First-principles data

- Ni6SiSe2 in I4mm: PBEsol lattice parameter a 3.534 angstrom, cell length c 18.12 angstrom, mass density 7.896 g/cm3, average nearest-neighbor distance ⟨dNN⟩ 2.361 angstrom, shortest interatomic distance 2.264 angstrom
- Li6Ta2NbO6 in P-31m: PBEsol mass density 7.356 g/cm3, average nearest-neighbor distance ⟨dNN⟩ 1.901 angstrom, lattice parameter a 5.078 angstrom, cell length c 5.988 angstrom, average distance between Ta and its 6 nearest neighbours 2.292 angstrom, average distance between Nb and its 6 nearest neighbours 2.313 angstrom
- Li3Co2VO6 in #12, neutral point defect v_{Li} (site 1 of 2), 24 atoms per supercell: PBEsol average outward relaxation of the first-neighbor shell around the defect 0.063 angstrom, maximum host-atom displacement Δr_max 0.131 angstrom
- Li3SbS3 in R-3, Zn substituting for Sb, 1 in 4: PBEsol substitution energy E_sub 0.22 eV
- rock-salt hafnium mononitride in #225, point defect S_{N}, 1/16 substitution: PBEsol lattice parameter a 4.542 angstrom, mean dopant–neighbour distance over the 6 closest atoms 2.431 angstrom, volume change per atom 3.005 %
- MoTeSe in #12: GLLB-SC (remark: doubtful) effective mass of electrons 0.61 m_0
- Tl3Cl2I in #187, neutral point defect V_{Tl} (7-fold site), 24-atom supercell, referenced to the pure elements: MACE-MPA-0 (machine-learned potential) formation enthalpy 1.58 eV
- Sc2Se2Te in I-4m2, (100) surface, 8.2 Å film: SevenNet-0 (machine-learned potential) γ_surf 0.24 J/m^2
- rock-salt PbTe in Fm-3m, (110) surface, 9.3 Å film: HSE06@PBE calculated direct gap Eg,dir 1.475 eV [lab value: bulk PbTe (rocksalt, Fm-3m): smallest direct gap = 0.32 eV (300 K)]
- Y2Sc2AlGaN6 in #5: PBEsol E_form -1.43 eV/atom
- Pb5SeTe4 in #166: MACE-MPA-0 (machine-learned potential) mean atomic volume 34.3 Å^3/atom
- InAlN2 in #156: r2SCAN mean atomic volume 12.9 Å^3/atom